First-principles data

## bare Ta(110), HfCl4 adsorbed, 1.23 nm² cell, gas at 10 Pa
transition-state theory on rev-vdW-DF2//r2SCAN+rVV10 results
remark: this method missed its lab check on desorption
log10 θeq of the intact molecule at 250 °C, neglecting reactions: 0.0

## fluorinated beta-Ga2O3(010), 11.6 F/nm², reaction Ga(dmae)2* + F* → Ga vacancy + GaF(dmae)2(g) (dmae = 2-dimethylaminoethoxide) at a top Ga atom (originally bonded to 3 F and 2 O), 1.37 nm² supercell
RPBE//r2SCAN+rVV10 results
remark: not checked against measurements; a state may be metastable; the surface is metastable, as it has a lower form
energy change on desorption of the etch product: 1.39 eV

## Co(0001) (clean surface), surface Co atom (bonded to 9 Co, and to O and C of the adsorbate; level with the adsorbate-free surface's top heavy atom; one of 2 alike) beside reacted Mo(CO)6 (split into C5MoO5 (on Co) and CO (on Co)), at a coverage of 1.19/nm²
RPBE ΔSCF on r2SCAN+rVV10 geometries results
remark: its lab check passed, but had no case like this; other products may be lower; about the mean of a spin-split line
XPS chemical shift of Co 2p3/2 from the substrate component: -0.17 eV

## gas-phase unimolecular decomposition of the SbCl2Br cation to SbClBr + Cl⁺
ωB97M-V//ωB97X-D3(BJ) results
remark: not checked against measurements
E_diss at 0 K: 6.20 eV

## substrate-free HfO2 film with a thickness of 4 cation layers, cut parallel to the (010) plane of the polar Pca21 crystal, polar c axis, coverage of 2 H2O per 26 Å² on each face
r2SCAN+rVV10 results
remark: not checked against measurements
polar displacement at the film center normalized to the bulk value (along the bulk polar direction): 106 %
magnitude of the in-plane relative cation–anion displacement in the middle of the slab: 0.305 Å
out-of-plane cation–anion polar displacement magnitude δ⊥ at the film center: 0.000 Å

## a-In–Ga–Zn–O with cation ratio In:Ga:Zn = 1:1:2, O atom (bonded to 1 In, 1 Ga and 2 Zn; to 1 In, 2 Ga and 1 Zn without the defect; 3.96 Å from the defect) at interstitial H (charge -1; as a hydroxyl; nearest metals Zn at 2.4 Å, Zn at 2.5 Å, In at 2.7 Å, Zn at 2.8 Å and Zn at 3.3 Å)
HSE06 on r2SCAN geometries results
remark: such values missed their lab check; a learned potential made the glass; metals trap two of the electrons, and in HSE06 such forms are almost never as stable as charge +1; includes a lasting rearrangement of the glass
¹⁷O quadrupole coupling C_Q (eQV_zz/h): -2.61 MHz

## the gas-phase dissociation c-C4H7F⁺ → C4H7 (SMILES [CH]1CCC1) + F⁺, parent molecule: fluorocyclobutane
ωB97M-V//ωB97X-D3(BJ) results
remark: not checked against measurements
E_diss at 0 K: 12.56 eV

## CNH* → CN* + H* on N/Ti-terminated TiN(100)
r2SCAN+rVV10//rev-vdW-DF2 results
remark: not checked against measurements
reaction energy with each species adsorbed separately: -0.44 eV